Simulation summary

* (110) AgCu3 surface in No. 123, 11.4 Å film: DFT-LDA (remark: doubtful: it includes the strain energy of another functional's geometry) surface energy σ 1.63 J/m2
* MgHgSe2 in Cm, (010) surface, 8.6 Å film: DFT (PBEsol) surface energy σ 0.32 J/m2
* (010) Ti3MoPt surface in No. 63, 7.9 Å film: r2SCAN meta-GGA surface energy σ 2.20 J/m2
* (010) BaLa5Sb6 surface in No. 12, 6.9 Å film: MACE-MPA-0 (machine-learned potential) surface energy σ 0.94 J/m2
* Lu2Zr2O7 in C2/m, (010) surface, 9.2 Å film: DFT (PBEsol) surface energy σ 1.26 J/m2
* (10-11) Mn2Te3 surface in No. 193, 6.1 Å film: DFT (PBEsol) surface energy σ 0.48 J/m2
* InBiS2 in P21/m, (100) surface, 12.5 Å film: DFT (PBEsol) surface energy σ 0.25 J/m2
* CsLiTeCl6 in P312, (11-20) surface, 6.6 Å film: DFT-LDA (remark: doubtful: it includes the strain energy of another functional's geometry) surface energy σ 0.34 J/m2
* (101) Zr4PtSi surface in No. 124, 8.3 Å film: r²SCAN+SOC surface energy σ 1.90 J/m2
* LiBa2AgP2 in P-6m2, (11-20) surface, 8.9 Å film: WC (remark: doubtful: it includes the strain energy of another functional's geometry) surface energy σ 0.77 J/m2
* RhAl3 in P63/mmc, (11-20) surface, 4.3 Å film: DFT (PBEsol) surface energy σ 1.48 J/m2
* (010) SrAgBi surface in No. 62, 9.9 Å film: AM05 (remark: doubtful: it includes the strain energy of another functional's geometry) surface energy σ 0.70 J/m2
* AuAg4Al in Cmmm, (010) surface, 18.8 Å film: MS0 (remark: doubtful: it includes the strain energy of another functional's geometry) surface energy σ 1.05 J/m2
* (001) Ta2WGe3Si3 surface in No. 5, 6.6 Å film: HSE06 hybrid DFT (remark: doubtful: it includes the strain energy of another functional's geometry) surface energy σ 2.18 J/m2
* HfZrO4 (HZO) in No. 7, (010) surface plane, 15.1 Å film: DFT (PBEsol) surface energy σ 1.90 J/m2
* (100) LaRh2SbAs surface in No. 129, 8.8 Å film: r2SCAN meta-GGA surface energy σ 1.08 J/m2
* (100) FeCo4Ni8 surface in No. 12, 3.9 Å film: AM05 (remark: doubtful: it includes the strain energy of another functional's geometry) surface energy σ 3.37 J/m2
* (110) Cu5P2 surface in No. 72, 10.2 Å film: r2SCAN meta-GGA surface energy σ 0.99 J/m2
* (110) Sr3Cu2In4 surface in No. 12, 4.3 Å film: HSE06 hybrid DFT (remark: doubtful: it includes the strain energy of another functional's geometry) surface energy σ 0.65 J/m2
* (0001) Ru4Rh surface in No. 164, 21.3 Å film: r2SCAN meta-GGA surface energy σ 2.15 J/m2
* SrZn2InGa in I4mm, (100) surface, 4.4 Å film: HSE06 hybrid DFT (remark: doubtful: it includes the strain energy of another functional's geometry) surface energy σ 0.81 J/m2
* (10-11) trigonal lithium hexafluorozirconate surface, 9.5 Å film: HSE06 hybrid DFT surface energy σ 0.34 J/m2
* (110) Heusler Rh2NiSn surface, 6.5 Å film: DFT (PBEsol) surface energy σ 1.71 J/m2
* (001) IrAsTe surface in No. 14, 12.4 Å film: DFT-LDA (remark: doubtful: it includes the strain energy of another functional's geometry) surface energy σ 1.12 J/m2